Computed values

bare Mo(110), reaction F* + BF2* → BF3 (ligand's removal by a reducing agent's fragment; following BF3 → BF2* + F*; the grafted B is bonded to two Mo of the surface), 1.12 nm² cell
functional: transition-state theory on RPBE//r2SCAN+rVV10
remark: not checked against measurements; the products lie above the transition state
log10(k/s⁻¹) at 100 °C: 7.1
log10(k/s⁻¹) at 200 °C: 8.2
log10(k/s⁻¹) at 300 °C: 8.9
log10(k/s⁻¹) at 400 °C: 9.3

α-cristobalite SiO2(101) with 4.9 single silanols per nm², etch step (*O)Si(OH)3 + H2O(g) + NH3(g) → *OH + NH3(g) + Si(OH)4(g) (H2O breaking the last Si-O back bond, with NH3 as the proton's relay; once the site has reacted with 2 H2O), 1.63 nm² cell
functional: transition-state theory on HSE06-D3(BJ)//r2SCAN+rVV10 with a ωB97M-V cluster correction
remark: r2SCAN+rVV10 missed its lab check on barriers; the products lie above the transition state
log10 of the forward rate constant (s⁻¹) at 25 °C, starting from the adsorbed reactant: -7.8
log10 of the forward rate constant (s⁻¹) at 250 °C, starting from the adsorbed reactant: 0.6
log10 of the forward rate constant (s⁻¹) at 600 °C, starting from the adsorbed reactant: 5.1

H-capped InP(001)-2×2, reaction Mg(C5H5)2(g) + H* → MgC5H5* + C5H6(g) (exchange with a surface group; the molecule's C atom bonds to the surface group's H atom, and the rest of the molecule stays on the surface) at a surface P atom, every dimer bearing a single H, lateral cell area of 1.39 nm²
functional: transition-state theory on ωB97M-V//r2SCAN+rVV10
remark: not checked against measurements; the products lie above the transition state
base-10 logarithm of the rate constant (s⁻¹) at 400 °C, with the adsorbed state as the initial state: 5.0
base-10 logarithm of the rate constant (s⁻¹) at 550 °C, with the adsorbed state as the initial state: 6.4
base-10 logarithm of the rate constant (s⁻¹) at 700 °C, with the adsorbed state as the initial state: 7.4

2×1-reconstructed clean Si(001), reaction SiH2(g) → SiH2* (addition to dangling bonds; the Si atom bridges the two sites) at neighbouring atoms of two dimers in one row (bare Si and bare Si), 2.36 nm² surface cell
functional: transition-state theory on r2SCAN+rVV10
remark: this method missed its lab check on barriers; a lower path may exist; a state with two lone dangling bonds may have a lower, spin-polarized form
base-10 logarithm of the rate constant (s⁻¹) at 400 °C, with the adsorbed state as the initial state: 4.4
base-10 logarithm of the rate constant (s⁻¹) at 600 °C, with the adsorbed state as the initial state: 6.3
base-10 logarithm of the rate constant (s⁻¹) at 800 °C, with the adsorbed state as the initial state: 7.6
base-10 logarithm of the rate constant (s⁻¹) at 1000 °C, with the adsorbed state as the initial state: 8.4

clean GaN(0001̄) surface with gallium adatoms in a (2×2) arrangement, reaction GaCl3(g) → GaCl2* + Cl* (dissociative adsorption; GaCl2 goes to the N rest atom and Cl to the Ga adatom) at an adatom and the nearest rest atom (bare Ga and bare N), 1.05 nm² surface cell
functional: transition-state theory on rev-vdW-DF2//r2SCAN+rVV10
remark: r2SCAN+rVV10 missed its lab check on barriers
base-10 logarithm of the rate constant (s⁻¹) at 700 °C, with the adsorbed state as the initial state: 11.0
base-10 logarithm of the rate constant (s⁻¹) at 900 °C, with the adsorbed state as the initial state: 11.4
base-10 logarithm of the rate constant (s⁻¹) at 1100 °C, with the adsorbed state as the initial state: 11.6

β-phase Si₃N₄(101̄0) with surface group densities of 4.5 nm⁻² (NH₂) and 4.5 nm⁻² (NH), reaction N-H* + Hf(NMe2)4 → N-Hf(NMe2)3* + HNMe2 (first ligand exchange), 1.32 nm² surface cell
functional: transition-state theory on HSE06-D3(BJ)//r2SCAN+rVV10
remark: r2SCAN+rVV10 missed its lab check on barriers
base-10 logarithm of the rate constant (s⁻¹) at 100 °C, with the adsorbed state as the initial state: 10.6
base-10 logarithm of the rate constant (s⁻¹) at 200 °C, with the adsorbed state as the initial state: 11.0
base-10 logarithm of the rate constant (s⁻¹) at 300 °C, with the adsorbed state as the initial state: 11.3
base-10 logarithm of the rate constant (s⁻¹) at 400 °C, with the adsorbed state as the initial state: 11.5

H-passivated Si(001)-(2×1), reaction GaCl3(g) + H* → GaCl2* + HCl(g) (exchange with a surface group; the two bonds swap partners) at a surface Ge atom next to Ge, 2.36 nm² surface cell
functional: transition-state theory on rev-vdW-DF2//r2SCAN+rVV10
remark: not checked against measurements
base-10 logarithm of the rate constant (s⁻¹) at 800 °C, with the adsorbed state as the initial state: 8.6
base-10 logarithm of the rate constant (s⁻¹) at 1000 °C, with the adsorbed state as the initial state: 9.4

stepped 4H-SiC(0001) surface with bilayer steps, H-terminated except at the reaction site, reaction F* + H* → HF(g) (recombinative desorption) at an atom of a step's edge and a top atom bonded to it (C-F and Si-H), 2.62 nm² surface cell
functional: transition-state theory on RPBE//r2SCAN+rVV10
remark: r2SCAN+rVV10 missed its lab check on barriers
log10(k/s⁻¹) at 1100 °C: 3.3
log10(k/s⁻¹) at 1350 °C: 5.0
log10(k/s⁻¹) at 1600 °C: 6.2

Re(0001) bearing 3.8 terrace Br per nm², etch step *ReBr + *Br → ReBr2(g) (the Re is an adatom, and takes Br from the terrace), 1.05 nm² surface cell
functional: transition-state theory on rev-vdW-DF2//r2SCAN+rVV10
remark: not checked against measurements; a higher saddle may lie on the way; the products lie above the transition state
log10(k/s⁻¹) for barrier crossing at 25 °C: 5.8
log10(k/s⁻¹) for barrier crossing at 250 °C: 8.7
log10(k/s⁻¹) for barrier crossing at 600 °C: 10.3

bare GaN(112̄0) surface, reaction Zn (adatom) + Ga (top layer) → Zn (top layer) + Ga (adatom) (an adatom's exchange into the top layer), 1.14 nm² surface cell
functional: transition-state theory on ωB97M-V//r2SCAN+rVV10
remark: not checked against measurements
log10(k/s⁻¹) at 700 °C: 3.3
log10(k/s⁻¹) at 900 °C: 5.0
log10(k/s⁻¹) at 1100 °C: 6.2

H-terminated Ge(100)-(2×1) (one H per dimer atom), etch step (*Ge)GeF3 + HF(g) + H2O(g) → *GeH + GeF4(g) + H2O(g) (HF breaking the last Ge-Ge back bond, with H2O as the proton's relay; once the site has reacted with 2 HF), 1.28 nm² surface cell
functional: transition-state theory on RPBE//r2SCAN+rVV10
remark: r2SCAN+rVV10 missed its lab check on barriers
log10 of the forward rate constant (s⁻¹) at 25 °C, starting from the adsorbed reactant: -30.7
log10 of the forward rate constant (s⁻¹) at 250 °C, starting from the adsorbed reactant: -13.0
log10 of the forward rate constant (s⁻¹) at 600 °C, starting from the adsorbed reactant: -3.5

clean GaAs(001)-β2(2×4), reaction AsH3(g) → AsH2* + H* (dissociative adsorption) at the two atoms of one dimer (bare As and bare As), the dimer is a top one, 2.55 nm² cell
functional: transition-state theory on rev-vdW-DF2//r2SCAN+rVV10
remark: r2SCAN+rVV10 missed its lab check on barriers; a higher saddle may lie on the way; the adsorbed state is at another site
base-10 logarithm of the rate constant (s⁻¹) at 400 °C, with the adsorbed state as the initial state: -1.1
base-10 logarithm of the rate constant (s⁻¹) at 550 °C, with the adsorbed state as the initial state: 1.5
base-10 logarithm of the rate constant (s⁻¹) at 700 °C, with the adsorbed state as the initial state: 3.4

hydroxyl-terminated α-Al₂O₃(0001), 15.3 bridging OH per nm², reaction O-H* + WF6 → O-WF5* + HF (first ligand exchange), 1.37 nm² surface cell
functional: transition-state theory on r2SCAN+rVV10
remark: this method missed its lab check on barriers; the products lie above the transition state
log10 of the rate constant in s⁻¹ from an intermediate at 100 °C: 7.0
log10 of the rate constant in s⁻¹ from an intermediate at 200 °C: 8.4
log10 of the rate constant in s⁻¹ from an intermediate at 300 °C: 9.3
log10 of the rate constant in s⁻¹ from an intermediate at 400 °C: 10.0

Pt(111) bearing 0.9 terrace F per nm², etch step *PtF2 + *F → PtF3(g) (the Pt is an adatom, and takes F from the terrace), 1.07 nm² surface cell
functional: transition-state theory on r2SCAN+rVV10
remark: not checked against measurements; its electronic state is in doubt; the products lie above the transition state
log10(k/s⁻¹) for barrier crossing at 25 °C: 1.2
log10(k/s⁻¹) for barrier crossing at 250 °C: 6.1
log10(k/s⁻¹) for barrier crossing at 600 °C: 8.8

aminated m-HfO₂(001) with 3.8 bridging NH₂ and 3.8 bridging OH per nm², etch step *Hf + *NH2 + HF(g) + NH3(g) → *Hf-F + NH3(g) + NH3(g) (HF turning NH2 into NH3, with NH3 as the proton's relay), 1.06 nm² surface cell
functional: transition-state theory on HSE06-D3(BJ)//r2SCAN+rVV10
remark: not checked against measurements; a lower path may exist; the products lie above the transition state; the surface is metastable, as it has a lower form
base-10 logarithm of the forward rate constant in s⁻¹ at 25 °C, with the adsorbed state as the initial state: 10.8
base-10 logarithm of the forward rate constant in s⁻¹ at 250 °C, with the adsorbed state as the initial state: 11.5
base-10 logarithm of the forward rate constant in s⁻¹ at 600 °C, with the adsorbed state as the initial state: 11.8

hydroxylated bixbyite In₂O₃(111) with 3.4 bridging OH/nm², reaction O-H* + ZnCl2 → O-ZnCl* + HCl (first ligand exchange), 1.78 nm² surface cell
functional: transition-state theory on ωB97M-V//r2SCAN+rVV10
remark: r2SCAN+rVV10 missed its lab check on barriers; the products lie above the transition state
base-10 logarithm of the rate constant (s⁻¹) at 100 °C, with the adsorbed state as the initial state: -15.1
base-10 logarithm of the rate constant (s⁻¹) at 200 °C, with the adsorbed state as the initial state: -8.9
base-10 logarithm of the rate constant (s⁻¹) at 300 °C, with the adsorbed state as the initial state: -4.9
base-10 logarithm of the rate constant (s⁻¹) at 400 °C, with the adsorbed state as the initial state: -2.1

six-coordinate site of α-AlF₃(011̄2), ligand transfer F* + BCl3 → Cl* + BFCl2, which hands Cl to a top Al atom (originally bonded to 6 F), 1.92 nm² surface cell
functional: transition-state theory on HSE06-D3(BJ)//r2SCAN+rVV10
remark: r2SCAN+rVV10 missed its lab check on barriers; a lower path may exist; a more strongly bound state lies off this path
base-10 logarithm of the forward rate constant in s⁻¹ at 150 °C, with the adsorbed state as the initial state: 2.9
base-10 logarithm of the forward rate constant in s⁻¹ at 250 °C, with the adsorbed state as the initial state: 4.7
base-10 logarithm of the forward rate constant in s⁻¹ at 350 °C, with the adsorbed state as the initial state: 6.0

(110) surface of RuAl with 1.0 terrace Cl per nm², etch step *AlCl + *Cl → AlCl2(g) (the Al is an adatom, and takes Cl from the terrace), 1.00 nm² surface cell
functional: transition-state theory on RPBE//r2SCAN+rVV10
remark: not checked against measurements; a higher saddle may lie on the way; its electronic state is in doubt; r2SCAN+rVV10's magnetism here may be an artefact; the products lie above the transition state
log10(k/s⁻¹) for barrier crossing at 25 °C: 2.5
log10(k/s⁻¹) for barrier crossing at 250 °C: 6.8
log10(k/s⁻¹) for barrier crossing at 600 °C: 9.0

(100) surface of β-ZrF₄, ligand transfer F* + Al(CH3)3 → CH3* + AlF(CH3)2, which hands CH3 to a top Zr atom (originally bonded to 6 F), 1.54 nm² surface cell
functional: transition-state theory on ωB97M-V//r2SCAN+rVV10
remark: r2SCAN+rVV10 missed its lab check on barriers; a higher saddle may lie on the way; a lower path may exist; the products lie above the transition state
base-10 logarithm of the forward rate constant in s⁻¹ at 150 °C, with the adsorbed state as the initial state: 11.9

amorphous InGaZnO₄ with 6.9×10¹⁴ OH/cm², reaction O-Ta(NtBu)(NEt2)2* + H2O → O-Ta(NtBu)(NEt2)(OH)* + HNEt2 (co-reactant's ligand exchange; following O-H* + Ta(NtBu)(NEt2)3 → O-Ta(NtBu)(NEt2)2* + HNEt2; the grafted Ta is bonded to two O of the surface), 1.16 nm² surface cell
functional: transition-state theory on rev-vdW-DF2//r2SCAN+rVV10
remark: r2SCAN+rVV10 missed its lab check on barriers; a higher saddle may lie on the way; one patch of a glass that a learned potential made; the reference surface relaxed to a lower form
base-10 logarithm of the rate constant (s⁻¹) at 400 °C, with the adsorbed state as the initial state: 7.2

amorphous Ta2O5 with 4.7 OH per nm², reaction O-H* + TiCl4 → O-TiCl3* + HCl (first ligand exchange), 1.27 nm² cell
functional: transition-state theory on ωB97M-V//r2SCAN+rVV10
remark: r2SCAN+rVV10 missed its lab check on barriers; a lower path may exist; one patch of a glass that a learned potential made
base-10 logarithm of the rate constant (s⁻¹) at 100 °C, with the adsorbed state as the initial state: 5.0
base-10 logarithm of the rate constant (s⁻¹) at 200 °C, with the adsorbed state as the initial state: 6.8
base-10 logarithm of the rate constant (s⁻¹) at 300 °C, with the adsorbed state as the initial state: 7.9
base-10 logarithm of the rate constant (s⁻¹) at 400 °C, with the adsorbed state as the initial state: 8.7

clean Ge(001)-(2×1) apart from the reaction site, reaction SiH2* → SiH* + H* (decomposition of an adsorbed fragment; the group's H moves to a surface Ge atom that is two bonds from its site) bridging the two atoms of one dimer (Ge and Sn), 2.56 nm² surface cell
functional: transition-state theory on RPBE//r2SCAN+rVV10
remark: r2SCAN+rVV10 missed its lab check on barriers; the surface rearranged as it relaxed
log10 k (s⁻¹) for barrier crossing from the initial state of the path, 300 °C: 3.5
log10 k (s⁻¹) for barrier crossing from the initial state of the path, 400 °C: 4.9
log10 k (s⁻¹) for barrier crossing from the initial state of the path, 500 °C: 5.9